1. MnNiAsBr [P3m1], at p = 8 GPa: PBEsol N(E) within ~0.2 eV of E$_F$ 0.506 states/eV per atom, average Fermi velocity 2.868 10⁵ m/s, spin polarization near the Fermi level 28.07 %, maximum spin magnetic moment on a single atom 3.002 μB
2. TaNbTe$_4$ [P-6m2], under biaxial strain of -2% in the (0001) plane: optB88-vdW N(E) within ~0.2 eV of E$_F$ 0.997 states/eV per atom
3. Mn$_2$CoNiAs$_2$ [R3m], at p = 6 GPa: PBE N(E) within ~0.2 eV of E$_F$ 0.366 states/eV per atom, spin polarization near the Fermi level 100 %, maximum spin magnetic moment on a single atom 3.472 μB
4. IrCu$_5$ [R-3m]: WC N(E) within ~0.2 eV of E$_F$ 0.627 states/eV per atom
5. Re$_5$FeSn$_2$ [Amm2], at p = 15 GPa: r2SCAN N(E) within ~0.2 eV of E$_F$ 0.766 states/eV per atom, spin polarization near the Fermi level -8.99 %, maximum spin magnetic moment on a single atom 2.432 μB
6. Cd$_2$Sn$_2$S$_3$Te [Pmmm]: PBE N(E) within ~0.2 eV of E$_F$ 0.202 states/eV per atom
7. SnCd3Se3Te [P4mm]: rev-vdW-DF2 N(E) within ~0.2 eV of E$_F$ 0.194 states/eV per atom
8. LiAg$_2$Ga [Fm-3m]: rSCAN N(E) within ~0.2 eV of E$_F$ 0.260 states/eV per atom, average Fermi velocity 12.68 10⁵ m/s
9. HfSi$_3$C$_2$Ge$_2$ [P3m1], at p = 12 GPa: PBE N(E) within ~0.2 eV of E$_F$ 0.416 states/eV per atom
10. D023 zirconium trialuminide, at p = 5 GPa: LDA N(E) within ~0.2 eV of E$_F$ 0.251 states/eV per atom
11. WVS4, sheet, +1.5% biaxial strain in its plane: WC N(E) within ~0.2 eV of E$_F$ 0.479 states/eV per atom
12. Be$_5$Sc [P6/mmm], under biaxial strain of -1.5% in the (0001) plane: TPSS N(E) within ~0.2 eV of E$_F$ 0.279 states/eV per atom
13. Hf$_4$CN$_3$ [Pm-3m], under biaxial strain of -1% in the (001) plane: LDA N(E) within ~0.2 eV of E$_F$ 0.267 states/eV per atom
14. Si$_4$GeC$_3$ [P-43m]: PBE (remark: doubtful) N(E) within ~0.2 eV of E$_F$ 0.112 states/eV per atom
15. HfMoCN [P3m1], -1.2% biaxial strain in the (0001) plane: optB86b-vdW N(E) within ~0.2 eV of E$_F$ 0.794 states/eV per atom, average Fermi velocity 2.876 10⁵ m/s
16. AuAlTeSe [P4/nmm]: revPBE N(E) within ~0.2 eV of E$_F$ 0.233 states/eV per atom
17. NbWCN [Pmm2], +4.5% [010]/[001] shear strain: r2SCAN N(E) within ~0.2 eV of E$_F$ 0.101 states/eV per atom, strain energy E$_s$ 14.84 meV/atom, shear stress τ 9.664 GPa
18. CoNiZnSn [P4mm], under biaxial strain of +2.4% in the (001) plane: LDA N(E) within ~0.2 eV of E$_F$ 0.713 states/eV per atom, spin polarization near the Fermi level -3.67 %, maximum spin magnetic moment on a single atom 0.388 μB
19. Au$_3$Pd$_4$Sn$_2$ [P-3m1]: SCAN (remark: doubtful) N(E) within ~0.2 eV of E$_F$ 0.687 states/eV per atom
20. Ti$_2$GaSeS$_2$ [C2], +2.4% [010] uniaxial strain, lateral dimensions fixed: PBEsol N(E) within ~0.2 eV of E$_F$ 0.676 states/eV per atom, strain energy E$_s$ 3.323 meV/atom, σ$_{uniaxial}$ (tensile > 0) 2.830 GPa
21. FeSbS2Te2 [P-6m2]: LDA N(E) within ~0.2 eV of E$_F$ 0.684 states/eV per atom, spin polarization near the Fermi level -10.26 %, maximum spin magnetic moment on a single atom 1.254 μB
22. PtNi$_3$Si$_4$ [R3]: PBEsol N(E) within ~0.2 eV of E$_F$ 0.381 states/eV per atom
23. Mn2OS [P-6m2], at 10 GPa: PBEsol N(E) within ~0.2 eV of E$_F$ 0.624 states/eV per atom, average Fermi velocity 2.714 10⁵ m/s, spin polarization near the Fermi level -56.18 %, maximum spin magnetic moment on a single atom 2.230 μB
24. CrMn$_2$GaN [P4/mmm]: PBE N(E) within ~0.2 eV of E$_F$ 0.880 states/eV per atom, spin polarization near the Fermi level -11.40 %, maximum spin magnetic moment on a single atom 1.965 μB
25. MnAuNiIn [F-43m]: PBE N(E) within ~0.2 eV of E$_F$ 0.566 states/eV per atom, average Fermi velocity 5.838 10⁵ m/s, spin polarization near the Fermi level -29.38 %, maximum spin magnetic moment on a single atom 3.720 μB
26. L12 AuPd$_3$ [Pm-3m]: LDA N(E) within ~0.2 eV of E$_F$ 1.310 states/eV per atom
27. Mo3CrN4 [P2/m], +3% biaxial strain in the (001) plane, other dimensions held: LAK (remark: doubtful) N(E) within ~0.2 eV of E$_F$ 0.531 states/eV per atom
28. Ba2ZrTaO6 [P4/mmm], -2% uniaxial strain along [100]: RPBE N(E) within ~0.2 eV of E$_F$ 0.197 states/eV per atom
29. TaAsI [P3m1]: rev-vdW-DF2 N(E) within ~0.2 eV of E$_F$ 0.695 states/eV per atom, average Fermi velocity 4.044 10⁵ m/s
30. TiNb$_3$Al$_2$C$_2$ [P3m1]: LDA N(E) within ~0.2 eV of E$_F$ 0.378 states/eV per atom
31. TiAgAl$_2$ [R3m]: r2SCAN N(E) within ~0.2 eV of E$_F$ 0.636 states/eV per atom, average Fermi velocity 2.982 10⁵ m/s
32. Sr$_2$AsVO$_6$ [P4/mmm]: PBEsol N(E) within ~0.2 eV of E$_F$ 0.250 states/eV per atom, spin polarization near the Fermi level 63.25 %, maximum spin magnetic moment on a single atom 0.841 μB